DFT results

Formula & Symmetry & Case & Method & Remark & Result \\
\hline
interstitial La atom in amorphous hydrogenated silicon nitride, a-SiN:H, containing 20 at.% H & - & mean over cells' lowest sites & HSE06 on r2SCAN geometries & not checked against measurements; the glass is a bond-switching model; the guest binds to a flaw of the glass in some cells & (+3/+1) transition level above the valence band 1.46 eV \\
CaF2 & Fm-3m & In on Ca's site & HSE06 & a charge may not be stable; the host's gap may be too narrow; this method missed its lab check & (-1/-3) transition level above the valence band 9.23 eV; (-1/-3) transition level below the conduction band 0.21 eV \\